Formula & Space group & Case & Theory & Remark & Result \\
\hline
Ce2InGe2 & P4/mbm & neutral Ce vacancy, 30-atom cell & DFT (PBEsol) & doubtful & total spin magnetic moment of the cell 7.182 μ_B \\
MgCN2 & R-3m & Pd substituting for Mg, 1 in 16 & DFT (PBEsol) & - & total spin magnetic moment of the cell 2 μ_B; largest atomic spin magnetic moment 1.016 μ_B \\
Mg$_2$HgZn$_5$S$_8$ & P3m1 & V$_{\mathrm{Zn}}$[0] center (site 3 of 5), supercell size: 64 atoms & DFT (r2SCAN) & doubtful & total spin magnetic moment of the cell 0.233 μ_B; largest atomic spin magnetic moment 0.224 μ_B \\
CaPdF$_4$ & I4/mcm & Bi$_{\mathrm{Ca}}$ center, on 1 of 4 sublattice sites & WC & - & total spin magnetic moment of the cell 0.968 μ_B; largest atomic spin magnetic moment 0.243 μ_B \\
Rb$_3$AlF$_6$ & I4/m & Cu$_{\mathrm{i}}$[0] center, supercell size: 30 atoms & DFT (r2SCAN) & doubtful & total spin magnetic moment of the cell 0.996 μ_B; largest atomic spin magnetic moment 0.363 μ_B \\
Ag2ZnSiO4 & Pc & Cu substituting for Zn, 1 in 4 & DFT (PBEsol) & - & total spin magnetic moment of the cell 1 μ_B; largest atomic spin magnetic moment 0.469 μ_B \\
Zr10FeSb5 & C2 & neutral Sb vacancy (next to 2 Fe and 8 Zr), 32-atom cell & DFT-LDA & doubtful & total spin magnetic moment of the cell 3.183 μ_B \\
CaGe2O5 & P-1 & Ga substituting for Ge (site 1 of 3), 1 in 8 & DFT (r2SCAN) & - & total spin magnetic moment of the cell 1 μ_B; largest atomic spin magnetic moment 0.291 μ_B \\
alpha-Li$_2$O & - & Cd$_{\mathrm{Li}}$ center, dopant: Cd, 6.25% & MVS & - & total spin magnetic moment of the cell 0.969 μ_B; largest atomic spin magnetic moment 0.165 μ_B \\
Cd$_2$OS & P3m1 & V$_{\mathrm{Cd}}$[0] center (next to 1 O), supercell size: 36 atoms & hybrid DFT (HSE06) & doubtful & total spin magnetic moment of the cell 2 μ_B \\
Ga$_7$Te$_{10}$ & R32 & Mo$_{\mathrm{Te}}$ center (site 2 of 5), on 1 of 20 sublattice sites & TASK & - & total spin magnetic moment of the cell 4 μ_B; largest atomic spin magnetic moment 3.433 μ_B \\
LiB$_6$C & Amm2 & Be$_{\mathrm{Li}}$ center, on 1 of 8 sublattice sites & hybrid DFT (HSE06) & doubtful & total spin magnetic moment of the cell 0.500 μ_B; largest atomic spin magnetic moment 0.085 μ_B \\
NaBaBO3 & C2/m & H substituting for O (site 1 of 2), 1 in 24 & TM & - & total spin magnetic moment of the cell 1 μ_B; largest atomic spin magnetic moment 0.132 μ_B \\
CrPO$_5$ & Cc & V$_{\mathrm{O}}$[0] center (site 2 of 5), supercell size: 28 atoms & r²SCAN+rVV10 & - & total spin magnetic moment of the cell 6 μ_B; largest atomic spin magnetic moment 2.390 μ_B \\
NaYP2O7 & P2_1 & substitutional germanium on the phosphorus site (site 1 of 2), 1/8 substitution & vdW-DF-cx & - & total spin magnetic moment of the cell 1 μ_B; largest atomic spin magnetic moment 0.565 μ_B \\
pyrite-type CdO$_2$ & - & V$_{\mathrm{Cd}}$[0] center, supercell size: 24 atoms & DSH & doubtful & total spin magnetic moment of the cell 0.250 μ_B; largest atomic spin magnetic moment 0.065 μ_B \\